[PBEsol] MnFeNi5Ga (space group Amm2): energy relative to the composition-weighted average of MnFe6Ga and MnNi6Ga in their P-6m2 forms = 30.42 meV atom⁻¹, Hill-averaged Poisson ratio = 0.317, longitudinal wave velocity of the polycrystalline aggregate = 5.694 km s⁻¹, polycrystalline shear wave velocity = 2.948 km s⁻¹, Debye temperature from elastic constants = 441.9 K